Computed values

formula	case	functional	remark	on-site force constant of P (softest direction) [eV/Å²]	on-site force constant of P (intermediate direction) [eV/Å²]	on-site force constant of P (stiffest direction) [eV/Å²]
bixbyite In₂O₃	Pᵢ center, defect charge of +5	HSE	rough, as an atom is too loosely held to be harmonic	57.4	63.4	68.2